Calculated properties

(11-20) Rb2NaIrCl6 surface (P-3m1), 10.5 Å film by r²SCAN -> calculated smallest direct gap 1.985 eV
ordered Mo0.75W0.25Au2 (Imm2) by WC -> density of states within about 0.4 eV of the Fermi level 0.816 states/eV per atom